Computed values

Compound; Space group; Case; Theory; Remark; Result
perovskite-type SrTiO3/CaZrO3 superlattice with (110) interfaces; -; 1 and 1 cation planes in turn, stress-free, space group Ccc2, pseudocubic axes a ≤ b; DFT (LDA); "the same calculation in r2SCAN+rVV10 missed its lab check; the cell is polar, so this may be a frozen ferroelectric's response; omits the quantum motion that keeps real SrTiO3 non-polar"; "wavenumber of the soft transverse optical phonon polarised along a 83 cm⁻¹; soft-mode frequency ωs in the b direction 83 cm⁻¹; wavenumber of the soft transverse optical phonon polarised along c 124 cm⁻¹; soft-mode share of the a-axis lattice permittivity 0.14; soft-mode fraction of the ionic dielectric constant along b 0.14; soft-mode share of the c-axis lattice permittivity 0.10"
beta1-NiZn; P4/mmm; -; RPBE; not checked against measurements; "total Fermi surface area, summed over both spins 30.0 Å⁻²; average Fermi velocity 7.64 ×10⁵ m/s; Fermi-level DOS per atom 0.308 states/(eV atom)"
Cl-capped Si(100)-(2×1) dimer surface, one Cl per dimer atom, after F substitution of 3.4 Cl per square nanometre; -; removal of one surface atom as SiF2(g), 1.18 nm^2 surface supercell; RPBE//r2SCAN+rVV10; "not checked against measurements; an upper bound"; removal energy at the easiest site found, with any ligands taken from the surface 4.24 eV
underdense amorphous InGaZnO4 of density 5.53 g/cm³; -; "O vacancy (charge +1; the missing O was bonded to 1 In and 2 Ga; nearest metals Ga at 1.7 Å, In at 2.2 Å, Ga at 2.5 Å, Zn at 3.0 Å and Ga at 3.5 Å)"; LAK on r2SCAN geometries; "not checked against measurements; a learned potential made the glass; it may ionize in a larger cell; this form is never the stable one in HSE06"; "standard deviation of the complete electron paramagnetic resonance line shape from hyperfine coupling to indium, gallium and hydrogen nuclei 93.3 mT; standard deviation σ of the entire In, Ga and H hyperfine pattern in ESR after removing the nucleus with the largest contribution 56.1 mT; normalized participation ratio of the spin density (~170-atom cell) 0.043"
interstitial O in amorphous Ga2O3; -; at a site where it rests at charge 0 as a peroxide ion, with O bonded to Ga at 1.97 Å, Ga at 1.98 Å, and O bonded to Ga at 1.94 Å, Ga at 1.95 Å; DFT-HSE06; "a learned potential made the glass; not checked against measurements, and a related check on crystals missed; a single hole may be bound too weakly; one site in one model"; U_eff -0.59 eV
HF2⁻-mediated cleavage of the Si-O bond of Si(OH)2F-OH in water; -; 3 additional explicit water molecules, 1 M etchant, associative mechanism; LC-ωPBE-D3(BJ)/SMD//B3LYP-D4; this method missed its lab check; Gibbs free energy change from the separated reactants to the product complex at 25 °C -7.0 kJ/mol
the (11-23)[1-100] symmetric tilt grain boundary in hcp Ti; -; -; r2SCAN + Landauer transport; "this method missed its lab check; may depend on the cell's size; its magnetic state is unsure"; "RA 4.80 fΩ m²; mean electron reflection probability 75.5 %; Landauer conductance divided by cross-sectional area 0.1573 ×10¹⁵ S/m²"
NH2/NH-terminated amorphous Si3N4 (4.3 NH2/nm², 4.3 NH/nm²); -; reaction N-H* + Ru(EtCp)(NC4H4) → N-Ru(NC4H4)* + EtCpH (Ru(EtCp)(NC4H4) = (ethylcyclopentadienyl)(pyrrolyl)ruthenium), simulation cell cross-section 1.16 nm²; rev-vdW-DF2//r2SCAN+rVV10; "not checked against measurements; its edge-sharing tetrahedra may be unusually reactive; one patch of a glass that a learned potential made; the slab has a lower form"; ΔEr for forming the adsorbed products from the non-interacting reactants 0.84 eV